| crystal | system | theory | remark | result |
|---|---|---|---|---|
| the reaction Ru(dmbd)(CO)3* → Ru(CO)3* + dmbd* on Ru(10-11) | dmbd: 2,3-dimethylbutadiene | harmonic transition-state theory on optB88-vdW//rev-vdW-DF2 | the same calculation in rev-vdW-DF2 missed its lab check on barriers; a ligand is bound by another atom than usual; it probably has a faster way to split; only an estimate, as no saddle converged | common logarithm of the rate constant of the back reaction in s⁻¹ per site, at 300 °C and unit coverages 6.2 |
| CH3NH* dissociation into CH3* and NH* on Mo(321) | - | r2SCAN+rVV10//rev-vdW-DF2 | not checked against measurements | reaction energy for separately adsorbed reactants and products -1.09 eV |